Relaxed structures from a DFT study of interstitial Na near the interface of Si4O5N2 on Si(001)

They can include metastable forms and reference structures, such as a clean host or a free molecule. Learned potentials proposed many of the starting structures, and made any amorphous part.

A periodic cell (H6N22NaO54Si154, charge +1), relaxed in r2SCAN:
237
Lattice="11.5491 0 0 0 11.5491 0 -0.5436 -0.5228 28.8671" pbc="T T T"
O 10.91 7.269 0.114
O 3.274 11.336 0.3
O 0.368 11.375 0.294
Si 9.253 3.817 0.546
Si 10.269 11.416 0.493
Si 5.257 3.19 0.641
Si 2.241 3.636 0.649
Si 4.917 11.338 0.62
Si 9.474 7.42 0.977
Si 4.645 8.075 1.009
O 5.508 6.686 1.078
Si 2.308 7.681 1.096
Si 1.819 11.399 1.109
O 6.001 4.315 1.553
Si 9.522 1.786 1.804
Si 9.525 9.558 1.934
Si 1.845 5.585 2.041
Si 5.427 1.507 2.111
Si 1.831 1.886 2.207
Si 9.382 5.511 2.225
Si 5.457 9.722 2.283
Si 5.673 5.669 2.364
Si 1.755 9.5 2.416
Si 7.545 1.74 3.249
Si 11.335 1.893 3.387
Si 11.419 5.578 3.418
Si 7.573 9.588 3.354
Si 11.28 9.485 3.534
Si 3.666 1.763 3.63
Si 3.66 5.617 3.572
Si 7.575 5.721 3.666
Si 3.651 9.582 3.755
Si 7.544 -0.08 4.771
Si 11.339 -0.062 4.779
Si 7.514 3.652 4.782
Si 11.357 7.521 4.822
Si 3.712 3.713 4.938
Si 11.383 3.724 4.856
Si 3.685 7.558 4.935
Si 7.572 7.703 4.865
Si 3.634 -0.073 5.054
Si 1.652 -0.088 6.248
Si 5.65 -0.106 6.221
Si 9.445 -0.083 6.175
Si 1.746 3.705 6.242
Si 5.652 3.693 6.244
Si 9.433 3.71 6.189
Si 1.719 7.566 6.223
Si 5.64 7.589 6.235
Si 9.473 7.596 6.237
Si 1.719 1.801 7.617
Si 5.627 1.779 7.604
Si 9.451 1.801 7.582
Si 1.738 5.646 7.593
Si 5.646 5.646 7.581
Si 9.425 5.645 7.569
Si 1.701 9.514 7.554
Si 5.612 9.518 7.582
Si 9.472 9.544 7.562
Si 3.676 1.767 8.926
Si 3.69 5.651 8.932
Si 3.641 9.523 8.89
Si 7.542 9.519 8.93
Si 11.372 9.532 8.949
Si 7.535 1.777 8.957
Si 11.364 1.79 8.969
Si 7.535 5.649 8.97
Si 11.356 5.646 8.951
Si 3.654 -0.145 10.3
Si 7.524 -0.136 10.34
Si -0.178 3.706 10.308
Si 3.68 3.69 10.269
Si 7.518 3.697 10.29
Si -0.174 7.609 10.287
Si 3.654 7.617 10.265
Si 7.531 7.605 10.293
Si -0.164 -0.127 10.351
Si 1.769 3.668 11.647
Si 5.592 3.699 11.638
Si 9.433 3.657 11.63
Si 9.461 7.624 11.641
Si 5.579 7.678 11.617
Si 1.771 -0.147 11.715
Si 5.562 -0.143 11.673
Si 9.455 -0.135 11.702
Si 1.745 7.576 11.668
Si 9.475 5.628 12.85
Si 5.531 5.71 12.852
Si 5.558 1.772 13.027
Si 1.752 5.599 12.969
Si 1.748 1.774 13.082
Si 9.439 1.777 13.073
Si 1.802 9.477 13.093
Si 5.611 9.539 13.119
Si 9.446 9.51 13.086
Si 7.508 5.785 14.049
Si -0.218 5.446 14.254
Si 3.69 5.683 14.315
Si 7.473 1.734 14.39
Si -0.155 9.431 14.408
Si -0.187 1.719 14.454
Si 3.675 1.824 14.454
Si 3.711 9.47 14.537
Si 7.55 9.637 14.521
Si 7.316 3.866 15.29
Si -0.132 7.372 15.529
Si 7.515 7.561 15.594
Si -0.189 -0.229 15.819
Si 3.734 -0.094 15.828
Si -0.27 3.622 15.843
Si 3.61 3.819 15.757
Si 3.725 7.482 15.878
Si 7.616 -0.006 16.064
Si 9.057 3.859 16.746
Si 5.618 4.451 16.812
Si 9.474 7.09 16.766
Si 1.676 6.884 16.929
Si 1.744 0.179 17.032
Si 5.766 6.804 16.95
H 1.728 1.677 17.052
Si 1.697 4.377 17.068
Si 5.579 -0.042 17.321
N 9.266 5.434 17.398
Si 9.672 -0.037 17.481
O 8.301 2.765 17.789
O 1.357 7.85 18.229
O 5.365 10.111 18.224
N 5.65 1.345 18.441
O 6.038 3.957 18.36
N 9.758 7.631 18.41
O 10.233 1.115 18.543
O 6.256 6.979 18.515
O 9.456 10.235 18.465
Si 6.9 2.602 18.617
O 1.981 3.705 18.55
Si 9.684 6.002 18.931
Si 1.84 -0.058 19.364
O 11.12 5.429 19.429
Si 9.371 8.931 19.416
N 3.556 -0.108 19.625
O 3.409 8.662 19.569
Si 4.423 9.934 19.56
Si 1.8 8.373 19.685
Si 4.538 1.316 19.797
Si 7.121 7.054 19.882
Si 10.864 1.316 20.042
N 1.041 1.482 19.958
Si 1.917 3.032 20.027
N 7.787 8.653 20.018
O 7.402 2.314 20.122
N 8.466 5.906 20.111
N 1.178 9.986 20.06
N 3.477 2.519 20.578
O 1.347 7.092 20.673
O 7.553 -0.312 20.822
Si 0.434 5.691 20.78
O 10.356 9.014 20.757
O 5.402 9.695 20.828
O 10.6 -0.011 20.922
O 10.147 2.495 20.904
H 6.142 6.822 20.945
O 1.321 4.296 20.964
Si 7.008 9.734 21.073
Si 7.043 1.177 21.244
Si -0.12 10.179 21.173
N 5.361 1.153 21.357
Si 9.003 5.622 21.706
N 10.736 5.861 21.991
H 2.886 0.508 22.085
Si 3.865 1.598 22.07
O 8.63 4.142 22.245
Si 9.257 2.654 22.272
O 7.994 1.642 22.469
O 8.1 6.659 22.571
O 7.316 9.25 22.608
O 0.508 10.325 22.675
Si 7.229 7.794 23.305
O 5.634 7.416 23.369
O 10.18 2.419 23.573
H 1.548 5.201 23.601
O 3.92 2.017 23.655
Si 10.95 6.181 23.662
O 10.733 7.772 23.969
H 7.163 4.339 24.226
Si 0.989 10.835 24.153
O 2.501 -0.136 24.349
N 0.856 5.5 24.276
O 3.208 8.04 24.346
O 9.703 5.526 24.475
O 0.051 0.503 24.647
Si 4.702 7.501 24.681
Si 3.567 0.966 24.881
Si 10.475 1.619 24.939
N 7.817 7.703 24.919
N 7.157 4.902 25.066
N 0.869 9.416 25.116
Si 8.406 6.059 25.283
Si 10.882 8.712 25.286
O 4.897 0.184 25.365
O 4.614 5.993 25.358
O 9.783 9.873 25.436
O 9.182 0.869 25.566
Si 2.188 8.456 25.562
Si 1.316 5.514 25.922
N 5.349 8.58 25.852
O 10.969 2.705 26.022
Si 5.791 5.064 26.04
Si 7.042 8.766 26.042
N 7.267 10.472 25.999
O 3.022 1.853 26.139
Si 8.884 10.974 26.227
O 2.49 4.441 26.331
O 1.909 6.998 26.28
Si 5.939 -0.136 26.582
O 10.89 7.808 26.622
N 5.102 3.619 26.662
O 2.94 9.361 26.658
Si 3.406 3.219 26.925
N 8.838 6.089 26.926
N -0.007 5.204 26.968
O 6.588 1.256 27.085
Si 4.438 9.133 27.192
Si -0.396 3.569 27.361
O 6.251 5.927 27.369
Si 10.433 6.451 27.386
O 7.405 8.295 27.559
Na 3.718 5.902 27.745
Si 6.128 2.657 27.753
O 9.193 10.985 27.824
Si 7.589 6.706 27.941
N 5.086 10.579 27.872
O 0.79 2.852 28.184
O 7.458 3.377 28.342
O 4.358 7.954 28.294
O 9.937 3.591 28.397
H 1.332 7.331 28.558
N 3.251 3.164 28.683

A periodic cell (H6N22NaO54Si154, net moment 1 μB), relaxed in r2SCAN:
237
Lattice="11.5491 0 0 0 11.5491 0 -0.5436 -0.5228 28.8671" pbc="T T T"
O 10.918 7.269 0.131
O 3.305 11.331 0.322
O 0.41 11.364 0.275
Si 10.315 11.421 0.509
Si 9.288 3.82 0.569
Si 2.199 3.584 0.664
O 5.123 6.154 0.662
Si 4.945 11.29 0.656
Si 5.19 3.325 0.822
Si 4.603 7.684 0.881
Si 9.48 7.431 1.002
Si 2.281 7.651 1.123
Si 1.846 11.389 1.121
Si 9.557 1.784 1.815
Si 1.8 5.543 2.044
O 5.679 8.164 1.966
Si 9.562 9.581 1.954
Si 5.483 1.506 2.142
Si 5.471 5.259 2.062
Si 1.84 1.861 2.237
Si 9.384 5.503 2.223
Si 1.804 9.502 2.436
Si 5.583 9.781 2.38
Si 7.587 1.753 3.267
Si 11.351 1.878 3.412
Si 7.401 5.631 3.425
Si 11.4 5.576 3.437
Si 7.673 9.706 3.441
Si 3.651 5.575 3.532
Si 11.32 9.479 3.545
Si 3.695 1.756 3.641
Si 3.693 9.614 3.777
Si 7.493 3.677 4.749
Si 7.511 7.638 4.723
Si 11.359 -0.071 4.805
Si 11.351 7.514 4.832
Si 7.608 -0.012 4.855
Si 3.697 3.706 4.941
Si 11.376 3.72 4.868
Si 3.7 7.543 4.893
Si 3.648 -0.057 5.085
Si 5.669 -0.096 6.242
Si 9.49 -0.068 6.231
Si 5.646 3.698 6.235
Si 9.414 3.725 6.176
Si 1.734 7.557 6.202
Si 5.647 7.58 6.197
Si 9.41 7.553 6.162
Si 1.666 -0.09 6.273
Si 1.739 3.704 6.253
Si 1.708 9.495 7.548
Si 9.444 9.503 7.524
Si 1.72 1.805 7.63
Si 5.629 1.793 7.611
Si 9.459 1.829 7.597
Si 1.741 5.649 7.589
Si 9.422 5.649 7.556
Si 5.644 5.65 7.564
Si 5.619 9.505 7.563
Si 3.678 1.772 8.933
Si 3.694 5.654 8.928
Si 11.354 5.65 8.941
Si 3.648 9.512 8.883
Si 7.538 9.51 8.923
Si 11.356 9.506 8.918
Si 7.537 1.783 8.961
Si 11.366 1.805 8.982
Si 7.531 5.65 8.959
Si 3.656 -0.151 10.294
Si -0.179 -0.141 10.327
Si 7.52 -0.141 10.333
Si -0.172 3.719 10.315
Si 3.682 3.697 10.272
Si 7.518 3.704 10.29
Si -0.176 7.606 10.285
Si 3.657 7.613 10.27
Si 7.53 7.601 10.291
Si 5.594 3.701 11.639
Si 9.434 3.661 11.629
Si 9.46 7.623 11.637
Si 5.581 7.674 11.618
Si 1.76 -0.155 11.696
Si 5.56 -0.145 11.669
Si 9.451 -0.138 11.694
Si 1.772 3.674 11.651
Si 1.745 7.576 11.664
Si 9.476 5.631 12.851
Si 5.533 5.71 12.857
Si 5.556 1.771 13.023
Si 1.753 5.603 12.972
Si 1.744 1.768 13.07
Si 9.437 1.775 13.066
Si 1.798 9.477 13.084
Si 5.61 9.538 13.117
Si 9.442 9.509 13.083
Si 7.51 5.784 14.054
Si -0.218 5.448 14.256
Si 3.69 5.685 14.318
Si -0.189 1.719 14.449
Si 7.471 1.733 14.388
Si 3.671 1.822 14.448
Si -0.157 9.43 14.404
Si 3.706 9.47 14.533
Si 7.549 9.635 14.522
Si 7.315 3.864 15.293
Si -0.134 7.374 15.531
Si 7.514 7.56 15.598
Si -0.194 -0.23 15.816
Si 3.732 -0.094 15.825
Si -0.27 3.622 15.842
Si 3.606 3.816 15.755
Si 3.723 7.485 15.878
Si 7.615 -0.009 16.062
Si 9.057 3.858 16.746
Si 5.615 4.452 16.811
Si 9.473 7.091 16.767
Si 5.763 6.803 16.949
Si 1.675 6.882 16.925
Si 1.741 0.182 17.026
H 1.721 1.679 17.062
Si 1.696 4.379 17.066
Si 5.577 -0.042 17.316
N 9.265 5.433 17.403
Si 9.669 -0.041 17.478
O 8.302 2.768 17.799
O 1.357 7.847 18.231
O 5.364 10.113 18.228
N 5.648 1.344 18.443
O 6.034 3.957 18.363
N 9.758 7.629 18.418
O 10.23 1.108 18.549
O 6.251 6.982 18.518
O 9.459 10.235 18.472
Si 6.897 2.604 18.616
O 1.977 3.715 18.558
Si 9.681 6 18.933
Si 1.837 -0.057 19.356
O 11.115 5.425 19.438
Si 9.373 8.931 19.419
N 3.552 -0.108 19.629
O 3.407 8.662 19.576
Si 4.421 9.935 19.561
Si 1.797 8.372 19.683
Si 4.534 1.316 19.795
Si 7.117 7.055 19.881
Si 10.863 1.313 20.043
N 1.038 1.484 19.96
Si 1.914 3.034 20.029
N 7.788 8.654 20.023
O 7.393 2.318 20.126
N 8.46 5.906 20.113
N 1.176 9.986 20.055
N 3.474 2.52 20.582
O 1.341 7.094 20.675
O 7.551 -0.31 20.821
Si 0.431 5.694 20.787
O 10.355 9.017 20.765
O 5.401 9.696 20.83
O 10.608 -0.007 20.939
O 10.138 2.495 20.899
H 6.139 6.826 20.947
O 1.314 4.294 20.977
Si 7.006 9.736 21.072
Si 7.036 1.177 21.243
Si -0.114 10.178 21.176
N 5.356 1.146 21.357
Si 8.993 5.625 21.708
N 10.726 5.864 21.993
H 2.873 0.513 22.089
Si 3.862 1.594 22.071
O 8.624 4.142 22.244
Si 9.249 2.652 22.266
O 7.986 1.643 22.469
O 8.096 6.669 22.571
O 7.313 9.259 22.611
O 0.529 10.312 22.675
Si 7.232 7.804 23.313
O 5.64 7.418 23.377
O 10.18 2.409 23.56
H 1.366 4.889 23.594
O 3.933 2.007 23.656
Si 10.937 6.167 23.665
O 10.765 7.753 24.011
N 0.832 5.445 24.25
Si 1.011 10.83 24.152
H 7.167 4.33 24.26
O 2.529 -0.152 24.357
O 3.225 8.045 24.353
O 9.671 5.529 24.463
O 0.067 0.5 24.625
Si 4.716 7.498 24.694
Si 3.585 0.965 24.893
Si 10.494 1.617 24.927
N 7.817 7.724 24.926
N 7.152 4.902 25.094
N 0.881 9.422 25.127
Si 8.395 6.072 25.298
Si 10.893 8.716 25.315
O 4.925 0.217 25.406
O 4.622 5.987 25.369
O 9.784 9.873 25.45
O 9.207 0.877 25.58
Si 2.188 8.439 25.559
Si 1.286 5.464 25.893
N 5.357 8.576 25.871
O 11.016 2.719 25.978
N 7.268 10.516 26.041
O 3.013 1.848 26.13
Si 5.794 5.056 26.083
Si 7.048 8.798 26.056
O 1.872 6.962 26.22
O 2.455 4.393 26.321
Si 8.899 10.985 26.253
Si 5.931 -0.105 26.658
N 5.077 3.639 26.75
O 10.91 7.826 26.659
O 2.936 9.284 26.704
N 8.854 6.115 26.93
Si 3.383 3.188 26.97
N -0.015 5.196 26.97
Si 4.447 9.1 27.226
O 6.478 1.286 27.284
Si -0.407 3.556 27.346
O 6.282 5.967 27.361
Si 10.447 6.458 27.404
Na 3.595 5.975 27.478
O 7.431 8.325 27.566
O 9.225 10.999 27.84
Si 6.072 2.734 27.928
N 5.085 10.544 27.894
Si 7.613 6.737 27.95
O 0.736 2.819 28.2
O 9.876 3.558 28.306
O 4.38 7.913 28.33
O 7.43 3.438 28.445
H 1.335 7.326 28.576
N 3.191 3.041 28.696

A periodic cell (H6N22NaO54Si154, charge +1), relaxed in r2SCAN:
237
Lattice="11.5491 0 0 0 11.5491 0 -0.5436 -0.5228 28.8671" pbc="T T T"
O 10.907 7.178 0.16
Si 5.13 7.881 0.348
O 0.385 11.396 0.301
O 3.278 11.37 0.344
O 5.294 6.249 0.485
Si 10.289 11.432 0.519
Si 9.29 3.815 0.568
Si 4.924 11.324 0.634
Si 2.178 3.586 0.653
Si 5.196 3.415 0.806
O 3.574 8.033 0.751
Si 9.468 7.414 1.008
Si 1.96 7.827 1.081
Si 1.821 11.437 1.136
O 6.109 8.328 1.55
Si 9.544 1.795 1.832
Si 5.492 5.41 1.95
Si 1.731 5.62 1.989
Si 9.537 9.582 1.955
Si 5.465 1.569 2.101
Si 9.352 5.499 2.234
Si 1.833 1.897 2.259
Si 5.628 9.759 2.281
Si 1.706 9.591 2.51
Si 7.561 1.775 3.268
Si 11.335 1.91 3.426
Si 3.641 5.633 3.421
Si 11.371 5.597 3.438
Si 7.37 5.668 3.414
Si 7.652 9.735 3.457
Si 3.702 1.754 3.632
Si 11.242 9.534 3.6
Si 3.723 9.518 3.67
Si 7.47 3.707 4.733
Si 7.493 7.662 4.721
Si 11.326 -0.025 4.834
Si 11.329 7.536 4.831
Si 7.591 0.017 4.862
Si 3.699 3.747 4.866
Si 11.366 3.749 4.874
Si 3.684 7.52 4.872
Si 3.668 11.426 4.996
Si 1.69 -0.097 6.226
Si 5.648 -0.093 6.227
Si 1.754 3.727 6.218
Si 5.62 3.719 6.209
Si 9.394 3.754 6.167
Si 1.721 7.559 6.188
Si 5.628 7.585 6.189
Si 9.391 7.571 6.163
Si 9.464 -0.025 6.25
Si 1.704 9.505 7.531
Si 9.433 9.526 7.524
Si 1.738 1.809 7.585
Si 5.605 1.807 7.588
Si 9.44 1.866 7.606
Si 1.738 5.656 7.582
Si 5.637 5.66 7.561
Si 9.404 5.668 7.56
Si 5.607 9.512 7.557
Si 3.67 1.785 8.925
Si 3.688 5.663 8.924
Si 11.349 5.66 8.933
Si 3.639 9.523 8.875
Si 7.525 9.52 8.92
Si 11.354 9.518 8.905
Si 7.512 1.802 8.954
Si 11.377 1.819 8.95
Si 7.518 5.66 8.964
Si -0.177 -0.126 10.308
Si 3.65 -0.14 10.286
Si 7.51 -0.126 10.324
Si -0.171 3.724 10.301
Si 3.676 3.706 10.269
Si 7.505 3.714 10.294
Si -0.178 7.617 10.275
Si 3.652 7.624 10.262
Si 7.522 7.612 10.29
Si 1.767 3.684 11.649
Si 5.584 3.711 11.646
Si 9.433 3.664 11.62
Si 9.458 7.629 11.633
Si 5.574 7.684 11.619
Si 1.757 -0.145 11.691
Si 5.554 -0.136 11.668
Si 9.45 -0.128 11.679
Si 1.74 7.585 11.662
Si 9.476 5.634 12.845
Si 5.528 5.72 12.861
Si 5.552 1.777 13.027
Si 1.75 5.612 12.973
Si 1.741 1.776 13.068
Si 9.438 1.78 13.061
Si 1.796 9.487 13.085
Si 5.607 9.547 13.118
Si 9.443 9.519 13.075
Si 7.512 5.789 14.05
Si -0.221 5.453 14.256
Si 3.686 5.691 14.321
Si -0.189 1.722 14.45
Si 7.474 1.734 14.386
Si -0.16 9.437 14.404
Si 3.666 1.827 14.45
Si 3.705 9.477 14.535
Si 7.55 9.641 14.518
Si 7.32 3.867 15.289
Si -0.133 7.379 15.533
Si 7.522 7.565 15.597
Si -0.191 -0.226 15.821
Si 3.729 -0.088 15.83
Si -0.267 3.625 15.843
Si 3.606 3.822 15.758
Si 3.725 7.49 15.882
Si 7.618 -0.005 16.066
Si 9.06 3.859 16.749
Si 5.621 4.453 16.811
Si 9.479 7.093 16.778
Si 1.676 6.892 16.935
Si 1.741 0.172 17.042
Si 5.769 6.809 16.95
H 1.722 1.671 17.072
Si 1.699 4.38 17.079
Si 5.578 -0.038 17.321
N 9.27 5.433 17.402
Si 9.675 -0.048 17.494
O 8.306 2.761 17.793
O 1.357 7.861 18.234
O 5.367 10.112 18.221
N 5.65 1.345 18.445
O 6.044 3.957 18.357
N 9.767 7.624 18.426
O 6.262 6.985 18.514
O 9.465 10.222 18.475
O 10.237 1.089 18.571
Si 6.903 2.601 18.619
O 1.982 3.71 18.565
Si 9.686 5.993 18.939
Si 1.844 -0.065 19.378
O 11.121 5.42 19.439
Si 9.383 8.924 19.434
N 3.561 -0.111 19.631
O 3.416 8.659 19.568
Si 4.429 9.932 19.56
Si 1.808 8.37 19.693
Si 4.54 1.314 19.804
Si 7.121 7.051 19.885
N 1.049 1.476 19.967
Si 1.919 3.029 20.039
N 7.797 8.647 20.031
Si 10.875 1.298 20.064
O 7.401 2.312 20.126
N 8.461 5.897 20.113
N 1.192 9.98 20.09
N 3.48 2.516 20.594
O 1.353 7.086 20.673
O 7.562 -0.316 20.826
Si 0.436 5.692 20.79
O 10.365 9.014 20.779
O 5.41 9.693 20.826
O 10.146 2.486 20.901
H 6.134 6.821 20.943
O 10.642 -0.012 20.984
O 1.309 4.285 20.983
Si 7.014 9.731 21.079
Si 7.046 1.172 21.247
Si -0.096 10.161 21.218
N 5.365 1.142 21.362
Si 8.994 5.62 21.711
N 10.726 5.881 21.989
H 2.881 0.508 22.1
Si 3.874 1.587 22.084
O 8.643 4.135 22.247
Si 9.261 2.644 22.269
O 7.995 1.638 22.474
O 8.084 6.659 22.565
O 7.315 9.251 22.618
O 0.533 10.25 22.733
Si 7.235 7.797 23.322
O 5.644 7.423 23.419
O 10.206 2.385 23.553
H 1.208 4.672 23.593
O 3.952 1.984 23.675
Si 10.949 6.161 23.662
O 10.852 7.733 24.082
N 0.839 5.39 24.204
Si 1.038 10.792 24.201
H 7.11 4.34 24.284
O 2.551 -0.177 24.379
O 9.671 5.519 24.441
O 3.252 8.085 24.435
O 0.091 0.475 24.648
Si 4.728 7.485 24.745
Si 3.614 0.934 24.906
Si 10.506 1.588 24.92
N 7.863 7.716 24.921
N 7.123 4.918 25.113
N 0.942 9.422 25.246
Si 8.401 6.051 25.289
O 4.941 0.164 25.41
O 4.587 5.98 25.399
Si 10.947 8.701 25.388
O 9.826 9.854 25.499
O 9.213 0.855 25.565
Si 2.231 8.394 25.671
Si 1.3 5.409 25.834
N 5.415 8.519 25.934
O 11.002 2.701 25.978
N 7.287 10.495 26.046
Si 5.761 5.087 26.117
Si 7.1 8.778 26.055
O 3.065 1.808 26.167
O 1.833 6.895 26.214
O 2.461 4.342 26.278
Si 8.913 10.974 26.259
Si 5.928 -0.164 26.67
N 5.106 3.623 26.743
O 10.916 7.812 26.731
Si 3.42 3.187 26.942
N 8.893 6.07 26.918
O 3.01 9.02 26.937
N 0.035 5.155 26.987
O 6.436 1.237 27.324
Si -0.399 3.519 27.348
O 6.323 6.01 27.356
Si 10.476 6.41 27.419
Si 4.573 8.905 27.381
O 7.523 8.322 27.565
Si 6.08 2.716 27.912
Si 7.678 6.726 27.931
N 5.109 10.475 27.925
O 9.21 11.03 27.854
O 0.73 2.749 28.198
Na 2.701 5.641 28.188
O 9.909 3.564 28.345
O 7.452 3.4 28.426
H 0.919 7.478 28.575
N 3.179 3.13 28.689

A periodic cell (H6N22NaO54Si154, charge +1), relaxed in r2SCAN:
237
Lattice="11.5491 0 0 0 11.5491 0 -0.5436 -0.5228 28.8671" pbc="T T T"
O 10.917 7.269 0.134
O 3.304 11.331 0.338
O 0.399 11.371 0.3
Si 10.303 11.42 0.509
Si 9.288 3.825 0.571
Si 2.192 3.58 0.659
O 5.115 6.152 0.666
Si 4.945 11.286 0.654
Si 5.188 3.322 0.819
Si 4.599 7.684 0.883
Si 9.477 7.429 0.996
Si 2.275 7.651 1.124
Si 1.842 11.389 1.13
Si 9.555 1.788 1.822
Si 1.799 5.543 2.046
O 5.668 8.156 1.981
Si 9.557 9.576 1.954
Si 5.479 1.506 2.148
Si 5.466 5.26 2.063
Si 1.839 1.86 2.247
Si 9.383 5.507 2.228
Si 1.797 9.498 2.439
Si 5.574 9.775 2.384
Si 7.584 1.749 3.28
Si 11.348 1.88 3.421
Si 7.399 5.628 3.428
Si 11.399 5.571 3.442
Si 7.666 9.705 3.442
Si 3.647 5.571 3.538
Si 11.313 9.478 3.546
Si 3.692 1.752 3.652
Si 3.684 9.612 3.782
Si 7.504 7.637 4.719
Si 11.353 -0.073 4.804
Si 7.497 3.676 4.752
Si 11.351 7.512 4.828
Si 7.601 -0.017 4.859
Si 3.698 3.703 4.947
Si 11.377 3.719 4.876
Si 3.699 7.54 4.892
Si 3.64 -0.061 5.09
Si 5.663 -0.098 6.246
Si 9.486 -0.067 6.232
Si 5.647 3.691 6.237
Si 9.414 3.724 6.182
Si 1.732 7.552 6.2
Si 5.644 7.576 6.198
Si 9.406 7.551 6.156
Si 1.658 -0.089 6.276
Si 1.74 3.7 6.258
Si 1.704 9.494 7.548
Si 9.443 9.501 7.526
Si 1.716 1.802 7.636
Si 5.628 1.789 7.617
Si 9.456 1.827 7.604
Si 1.741 5.648 7.594
Si 5.648 5.647 7.568
Si 9.416 5.65 7.56
Si 5.616 9.501 7.567
Si 3.676 1.77 8.937
Si 3.695 5.65 8.929
Si 11.352 5.65 8.943
Si 3.645 9.512 8.882
Si 7.536 9.507 8.924
Si 11.354 9.503 8.919
Si 7.535 1.78 8.967
Si 11.363 1.804 8.987
Si 7.53 5.648 8.966
Si 3.655 -0.153 10.294
Si -0.179 -0.144 10.327
Si 7.521 -0.144 10.335
Si -0.177 3.719 10.317
Si 3.681 3.694 10.274
Si 7.517 3.701 10.295
Si -0.178 7.605 10.287
Si 3.656 7.612 10.265
Si 7.528 7.6 10.294
Si 5.592 3.7 11.644
Si 9.432 3.66 11.634
Si 9.458 7.621 11.642
Si 5.578 7.674 11.62
Si 1.76 -0.158 11.698
Si 5.559 -0.148 11.671
Si 9.451 -0.142 11.696
Si 1.769 3.674 11.652
Si 1.744 7.574 11.666
Si 9.473 5.629 12.856
Si 5.53 5.71 12.859
Si 5.555 1.769 13.025
Si 1.751 5.601 12.975
Si 1.742 1.767 13.071
Si 9.437 1.773 13.068
Si 1.799 9.475 13.089
Si 5.609 9.536 13.12
Si 9.442 9.507 13.087
Si 7.507 5.785 14.055
Si -0.22 5.445 14.258
Si 3.688 5.683 14.319
Si 7.471 1.73 14.389
Si 3.669 1.82 14.448
Si -0.158 9.428 14.407
Si -0.19 1.716 14.45
Si 3.707 9.469 14.536
Si 7.548 9.635 14.523
Si 7.314 3.863 15.291
Si -0.135 7.371 15.532
Si 7.513 7.56 15.6
Si -0.192 -0.231 15.818
Si 3.73 -0.094 15.827
Si -0.272 3.619 15.844
Si 3.604 3.815 15.756
Si 3.723 7.482 15.88
Si 7.613 -0.009 16.065
Si 9.055 3.857 16.749
Si 5.614 4.449 16.811
Si 9.473 7.088 16.771
Si 1.674 6.882 16.929
Si 1.74 0.179 17.031
Si 5.762 6.803 16.953
H 1.723 1.678 17.053
Si 1.695 4.375 17.071
Si 5.575 -0.042 17.321
N 9.264 5.431 17.402
Si 9.67 -0.043 17.483
O 8.298 2.762 17.793
O 1.356 7.848 18.23
O 5.36 10.111 18.225
N 5.645 1.344 18.443
O 6.034 3.956 18.359
N 9.757 7.627 18.418
O 10.231 1.107 18.547
O 6.251 6.979 18.517
O 9.456 10.23 18.468
Si 6.895 2.602 18.618
O 1.977 3.71 18.558
Si 9.68 5.998 18.936
Si 1.836 -0.058 19.363
O 11.114 5.424 19.436
Si 9.371 8.928 19.421
N 3.551 -0.109 19.627
O 3.406 8.661 19.572
Si 4.42 9.933 19.562
Si 1.797 8.371 19.686
Si 4.532 1.315 19.799
Si 7.115 7.054 19.884
Si 10.861 1.313 20.044
N 1.037 1.482 19.959
Si 1.913 3.032 20.032
N 7.786 8.652 20.023
O 7.393 2.317 20.126
N 8.459 5.905 20.115
N 1.175 9.985 20.057
N 3.473 2.518 20.584
O 1.34 7.092 20.674
O 7.551 -0.311 20.818
Si 0.429 5.692 20.787
O 10.354 9.015 20.765
O 5.4 9.695 20.829
O 10.605 -0.01 20.936
O 10.137 2.494 20.898
H 6.136 6.824 20.948
O 1.312 4.293 20.975
Si 7.006 9.736 21.073
Si 7.037 1.176 21.244
Si -0.116 10.177 21.177
N 5.356 1.146 21.358
Si 8.993 5.623 21.71
N 10.725 5.863 21.994
H 2.876 0.512 22.092
Si 3.863 1.594 22.074
O 8.623 4.141 22.246
Si 9.248 2.652 22.266
O 7.986 1.641 22.47
O 8.096 6.667 22.575
O 7.314 9.259 22.612
O 0.526 10.312 22.677
Si 7.232 7.805 23.313
O 5.639 7.421 23.379
O 10.18 2.409 23.56
H 1.384 4.912 23.595
O 3.933 2.007 23.661
Si 10.937 6.166 23.665
O 10.761 7.752 24.013
Si 1.008 10.83 24.154
H 7.166 4.327 24.262
N 0.832 5.445 24.254
O 2.526 -0.152 24.363
O 3.223 8.044 24.359
O 9.674 5.527 24.469
O 0.064 0.499 24.631
Si 4.715 7.498 24.694
Si 3.582 0.965 24.895
Si 10.49 1.616 24.926
N 7.815 7.722 24.93
N 7.153 4.896 25.098
N 0.879 9.421 25.13
Si 8.395 6.07 25.297
Si 10.891 8.716 25.316
O 4.921 0.218 25.414
O 4.623 5.985 25.369
O 9.781 9.872 25.456
O 9.203 0.878 25.582
Si 2.185 8.44 25.562
Si 1.285 5.467 25.897
N 5.355 8.573 25.876
O 11.009 2.718 25.981
N 7.265 10.515 26.047
O 3.011 1.848 26.137
Si 5.794 5.054 26.081
Si 7.047 8.796 26.058
O 1.871 6.963 26.228
O 2.453 4.396 26.334
Si 8.897 10.986 26.251
Si 5.93 -0.105 26.66
O 10.907 7.827 26.662
O 2.933 9.283 26.711
N 5.075 3.638 26.757
N 8.851 6.113 26.932
Si 3.38 3.189 26.971
N -0.017 5.196 26.975
Si 4.445 9.099 27.227
O 6.477 1.285 27.296
Si -0.412 3.556 27.344
O 6.277 5.962 27.365
Si 10.444 6.458 27.403
Na 3.603 5.986 27.467
O 7.427 8.324 27.57
O 9.221 11.002 27.842
Si 6.072 2.735 27.926
Si 7.608 6.734 27.947
N 5.083 10.544 27.899
O 0.722 2.813 28.208
O 9.875 3.563 28.314
O 4.379 7.918 28.341
O 7.422 3.438 28.465
H 1.332 7.316 28.575
N 3.185 3.036 28.704
